Calculated properties

Compound	Symmetry	Case	Theory	Remark	Result
zero-bias junction of w-Al$_{0.67}$Sc$_{0.33}$N(0001) with Al-terminated CoAl(001) on both sides	-	8 cation planes thick, ordered alloy with zigzag chains of the rarer cation, CsCl-type CoAl strained to fit the film, abrupt single-domain model, at the interface that the polarization points away from	r2SCAN+rVV10	not checked against measurements	areal density of contacts from the film's Sc to the electrode's Al 9.6 per nm²; shortest length of contacts from the film's Sc to the electrode's Al 2.92 Å; mean length of contacts from the film's Sc to the electrode's Al 3.06 Å
the gas-phase dissociative ionization e⁻ + BCl2(OH2) → BCl2⁺ + H2O + 2 e⁻	-	-	B2GP-PLYP-D3(BJ)//ωB97X-D3(BJ)	not checked against measurements	thermochemical threshold energy at 0 K 7.57 eV
copper	Fm$\bar{3}$m, no. 225	B_i–S_Cu defect pair, 108-site supercell, pair separation 4.05 Å, 1 common host neighbor, B coordinated by 6 Cu	r2SCAN meta-GGA	-	change in the relaxation volume on pairing 0.0 Å³; largest displacement of a host atom 0.24 Å; Bader charge of B -0.25 e; shortest B-Cu distance 1.94 Å; Bader charge of S -0.76 e; shortest S-Cu distance 2.44 Å
diamond cubic silicon	Fd$\bar{3}$m, no. 227	Ni substitutional, charge -2, spin 1, about C3v symmetry, nucleus: Si with 4 Si at 2.36 Å, 5.9 Å from the atom with the most spin, mean of 6 alike	r2SCAN on HSE06 geometries	-	net spin on the atom (in its Voronoi cell) 0.028 electrons
InGaZnO$_{4}$ quenched into the amorphous state at 3 K ps⁻¹	-	Ga atom (bonded to 4 O; 3.65 Å from the defect) at an O vacancy (charge 0; the missing O was bonded to 2 Ga and 2 Zn; nearest metals Ga at 1.5 Å, Zn at 1.8 Å, Zn at 1.9 Å, Ga at 2.4 Å and Zn at 3.5 Å)	r2SCAN meta-GGA	such values missed their lab check; a learned potential made the glass	quadrupole coupling C_Q of ⁷¹Ga 4.2 MHz; field-gradient asymmetry η 0.55
amorphous SiO$_{2}$ with 4.1 Si-CH$_{3}$ groups/nm²	-	surface C atom (bonded to 3 H, and to C of the adsorbate; 1.7 Å below the adsorbate-free surface's top heavy atom) beside reacted acetic acid (turned into C3H7O2 (with CH3 from the slab, on Si)), adsorbed at an areal density of 0.69/nm²	r2SCAN+rVV10	one small patch, and a learned potential made the glass; other products may be lower	bond length C-H 1.09 Å; bond length C-C (to the adsorbate) 1.52 Å
bare W(110)	-	ordered monolayer of the amine C12H27N (R-NH2 → RNH2*, R = dodecyl), 4.72 molecules per nm², 1 per cell	rev-vdW-DF2	this kind of calculation missed its lab check	monolayer thickness (from the uncoated surface's top atom to the molecules', not counting H) 15.5 Å
fluorinated hexagonal La2O3(0001), with 15.0 F per nm²	-	surface F atom (bonded to 3 La; 0.2 Å below the surface's top heavy atom; one of 10 alike)	r2SCAN+rVV10	one of several forms of this termination; the surface is metastable, as it has a lower form	shortest bond length F-La 2.35 Å; longest bond length F-La 2.99 Å
the gas-phase dissociation TiMeCl → TiMe + Cl	-	-	CCSD(T)//ωB97X-D3(BJ)	not checked against measurements	bond dissociation energy at 0 K 5.07 eV
interstitial C at the coincidence interface of tetragonal MoSi2(110) with bcc Ta(110)	-	one solute atom per 1.06 nm², matched at 3:7 surface cells, rotated by 24.7°, Ta strained by 1.4% and -3.1%	RPBE	not checked against measurements; an idealized interface, with no sites tried inside the Ta	segregation energy from an interstitial site in bulk MoSi2 (negative if bound) (most stable site) -4.56 eV
a-In–Ga–Zn–O with cation ratio In:Ga:Zn = 3:1:1	-	Zn atom (bonded to 3 O; to 4 O without the defect; 1.98 Å from the defect) at an O vacancy (charge 0; the missing O was bonded to 2 In and 2 Zn; nearest metals In at 1.8 Å, Zn at 2.0 Å, Zn at 2.1 Å, In at 2.4 Å and Zn at 3.2 Å)	HSE06 on r2SCAN geometries	such values missed their lab check; a learned potential made the glass	quadrupole coupling C_Q of ⁶⁷Zn 35.3 MHz
the third transition state in the aqueous cleavage of the Si-N bond of Si(NH2)2F-NHSiH3 (a cluster model of silicon nitride) by OH⁻ with N(CH3)4⁺	-	3 further explicit waters, etchant at 1 mol/L, its parts already together, associative path; at this point: Si-N breaks	ωB97M-V/SMD//B3LYP-D4	-	Si-N Wiberg bond order (bond to the leaving group) 0.20; intrinsic atomic orbital charge on the central Si 1.82 e; intrinsic atomic orbital charge on the leaving N -0.97 e